Simulation summary

Task: estimate the r²SCAN result for the Σ17[1-10](334) symmetric tilt GB in BCC W (remark: not checked against measurements).
Answer: W_sep 5.14 J/m^2

Q: What does GGA-PBEsol give for the Σ99(771)[1-10] symmetric tilt GB in fcc Ir (remark: not checked against measurements; the cut leaves faces that lie above the crystal's plain ones)?
A: The W_sep is 5.56 J/m^2.

Task: estimate the r²SCAN result for the Σ61 (954)[-111] symmetric tilt grain boundary in bcc Mo (remark: not checked against measurements).
Answer: W_sep 4.90 J/m^2

Task: estimate the r²SCAN result for asymmetric Σ3 (331)/(5 5 11) tilt boundary about [1-10] in face-centred cubic copper (remark: not checked against measurements).
Answer: W_sep 3.30 J/m^2